First-principles data

RPBE//rev-vdW-DF2 predicts that the elementary step CH3CHC(O)CHCCHC* + O* → CH2CHC(O)CHCCHC* + OH* on Ru(0001) has an activation energy Ea (reference: reactants adsorbed separately) of 1.45 eV. optB88-vdW//rev-vdW-DF2 gives the reaction of adsorbed Al(CH3) with adsorbed H to form adsorbed Al and adsorbed CH4 on Mo(110) (remark: the same calculation in rev-vdW-DF2 missed its lab check; only an estimate, as no saddle converged) an activation energy Ea (reference: reactants adsorbed separately) of 1.45 eV.